Within DFT (r2SCAN), Li2PdH3 (Immm) (spin-orbit: if heavy) is found to have a r2SCAN logarithmically averaged phonon energy ħω_log, with the spin-orbit coupling correction if any of 39.1 meV, a r2SCAN London penetration depth λL in the clean limit, including any SOC correction of 51 nm, a clean-limit coherence length (r2SCAN, with any SOC correction) of 43 nm, a superconducting gap variation across the Fermi surface (r2SCAN, SOC-corrected where applicable) of 107 % and an electron–phonon coupling constant times mean square phonon energy (r2SCAN, including any spin–orbit correction) of 3900 meV².
Ag3 Cs7 (No. 164) (spin-orbit: if heavy) was studied in DFT (r2SCAN), where its r2SCAN logarithmically averaged phonon energy ħω_log, with the spin-orbit coupling correction if any equals 3.1 meV and its electron–phonon coupling constant times mean square phonon energy (r2SCAN, including any spin–orbit correction) equals 4 meV².
TiVC2 (R-3m) (spin-orbit: if heavy) was studied in DFT (r2SCAN), where its r2SCAN logarithmically averaged phonon energy ħω_log, with the spin-orbit coupling correction if any equals 36.7 meV, its London penetration depth λL in the clean limit equals 51 nm, its clean-limit coherence length (r2SCAN, with any SOC correction) equals 85 nm, its superconducting gap variation across the Fermi surface (r2SCAN, SOC-corrected where applicable) equals 63 % and its electron–phonon coupling constant times mean square phonon energy (r2SCAN, including any spin–orbit correction) equals 1271 meV².
Within DFT (r2SCAN), AlB2-type CaB₂ (spin-orbit: if heavy) is found to have a r2SCAN logarithmically averaged phonon energy ħω_log, with the spin-orbit coupling correction if any of 35.8 meV, a r2SCAN London penetration depth λL in the clean limit, including any SOC correction of 63 nm, a clean-limit coherence length (r2SCAN, with any SOC correction) of 10 nm, a superconducting gap variation across the Fermi surface (r2SCAN, SOC-corrected where applicable) of 247 % and an electron–phonon coupling constant times mean square phonon energy (r2SCAN, including any spin–orbit correction) of 1980 meV².
Heusler ScPd₂Al (spin-orbit: if heavy) was studied in DFT (r2SCAN), where its r2SCAN logarithmically averaged phonon energy ħω_log, with the spin-orbit coupling correction if any equals 9.8 meV, its r2SCAN London penetration depth λL in the clean limit, including any SOC correction equals 41 nm, its clean-limit coherence length (r2SCAN, with any SOC correction) equals 784 nm, its superconducting gap variation across the Fermi surface (r2SCAN, SOC-corrected where applicable) equals 102 % and its product λ⟨ω²⟩ of EPC constant and mean square phonon frequency equals 104 meV².
Within DFT (r2SCAN), C6 Nb5 Y1 (No. 12) (spin-orbit: if heavy) is found to have a r2SCAN logarithmically averaged phonon energy ħω_log, with the spin-orbit coupling correction if any of 23.5 meV, a r2SCAN London penetration depth λL in the clean limit, including any SOC correction of 54 nm, a clean-limit coherence length (r2SCAN, with any SOC correction) of 36 nm, a superconducting gap variation across the Fermi surface (r2SCAN, SOC-corrected where applicable) of 20 % and an electron–phonon coupling constant times mean square phonon energy (r2SCAN, including any spin–orbit correction) of 1233 meV².
Al7 Zr11 (No. 162) (spin-orbit: if heavy) was studied in DFT (r2SCAN), where its r2SCAN logarithmically averaged phonon energy ħω_log, with the spin-orbit coupling correction if any equals 15.2 meV, its r2SCAN London penetration depth λL in the clean limit, including any SOC correction equals 92 nm, its clean-limit coherence length (r2SCAN, with any SOC correction) equals 71 nm, its superconducting gap variation across the Fermi surface (r2SCAN, SOC-corrected where applicable) equals 34 % and its electron–phonon coupling constant times mean square phonon energy (r2SCAN, including any spin–orbit correction) equals 207 meV².
Al1 B4 Li1 (No. 191) (spin-orbit: if heavy) was studied in DFT (r2SCAN), where its r2SCAN logarithmically averaged phonon energy ħω_log, with the spin-orbit coupling correction if any equals 61.7 meV, its r2SCAN London penetration depth λL in the clean limit, including any SOC correction equals 38 nm, its clean-limit coherence length (r2SCAN, with any SOC correction) equals 54 nm, its superconducting gap variation across the Fermi surface (r2SCAN, SOC-corrected where applicable) equals 125 % and its electron–phonon coupling constant times mean square phonon energy (r2SCAN, including any spin–orbit correction) equals 3275 meV².
Cd1 In2 Li1 (No. 123) (spin-orbit: if heavy) was studied in DFT (r2SCAN), where its r2SCAN logarithmically averaged phonon energy ħω_log, with the spin-orbit coupling correction if any equals 9.5 meV, its r2SCAN London penetration depth λL in the clean limit, including any SOC correction equals 28 nm, its clean-limit coherence length (r2SCAN, with any SOC correction) equals 977 nm, its superconducting gap variation across the Fermi surface (r2SCAN, SOC-corrected where applicable) equals 21 % and its electron–phonon coupling constant times mean square phonon energy (r2SCAN, including any spin–orbit correction) equals 97 meV².
Within DFT (r2SCAN), Al7 Ti1 (No. 129) (spin-orbit: if heavy) is found to have a r2SCAN logarithmically averaged phonon energy ħω_log, with the spin-orbit coupling correction if any of 25.7 meV, a r2SCAN London penetration depth λL in the clean limit, including any SOC correction of 48 nm, a clean-limit coherence length (r2SCAN, with any SOC correction) of 5644 nm and an electron–phonon coupling constant times mean square phonon energy (r2SCAN, including any spin–orbit correction) of 311 meV².
ScZrTc4 (P63mc) (spin-orbit: if heavy) was studied in DFT (r2SCAN), where its r2SCAN logarithmically averaged phonon energy ħω_log, with the spin-orbit coupling correction if any equals 14.8 meV, its r2SCAN London penetration depth λL in the clean limit, including any SOC correction equals 76 nm, its clean-limit coherence length (r2SCAN, with any SOC correction) equals 13 nm, its superconducting gap variation across the Fermi surface (r2SCAN, SOC-corrected where applicable) equals 28 %, its electron–phonon coupling constant times mean square phonon energy (r2SCAN, including any spin–orbit correction) equals 361 meV² and its μ₀H_c(0 K) equals 247 mT.
B4 La2 Pd1 Rh5 (No. 47) (spin-orbit: if heavy) was studied in DFT (r2SCAN), where its r2SCAN logarithmically averaged phonon energy ħω_log, with the spin-orbit coupling correction if any equals 14.6 meV, its r2SCAN London penetration depth λL in the clean limit, including any SOC correction equals 53 nm, its clean-limit coherence length (r2SCAN, with any SOC correction) equals 235 nm, its superconducting gap variation across the Fermi surface (r2SCAN, SOC-corrected where applicable) equals 105 % and its electron–phonon coupling constant times mean square phonon energy (r2SCAN, including any spin–orbit correction) equals 382 meV².